Computed values

r²SCAN+rVV10 run on Ag4NiTe4 (P-1) finished: formation energy = -0.09 eV/atom